Calculated properties

Q: What does r²SCAN+SOC give for the LaPtAuAl$_{2}$(100) surface (P4/nmm) (6.6-Å-thick slab) (remark: doubtful: it includes the strain energy of another functional's geometry)?
A: The E$_{surf}$ is 1.30 J/m2.

Q: What does SevenNet-l3i5 (machine-learned potential) give for the (100) surface of LaCo2Ga5 (Immm) (7.9 Å film)?
A: The E$_{surf}$ is 1.04 J/m2.